Calculated properties

r2SCAN+rVV10 run on F* on Si(100)-(2×1) (1 OH + 1 H per dimer, all OH on the same side of the row), coverage 0.85 per nm² (remark: a bond of the surface opens) finished: shortest bond length between an F atom of the adsorbate and an Si atom of the surface = 1.62 Å